First-principles data

Calculations on orthorhombic Mg3Se2S [#36] with DFT (PBEsol) yield a volume per atom of 24.9 Å³/atom.